Computed values

r²SCAN gives Si4 Ta2 Ti1 V1 (space group Pmm2, orthorhombic) (+2.25% [010]/[001] shear strain) an electronic DOS in a window of about ±0.2 eV centered on the Fermi energy of 0.417 states/eV per atom, a total energy per atom referenced to zero strain of 3.100 meV per atom and a τ of 2.923 GPa.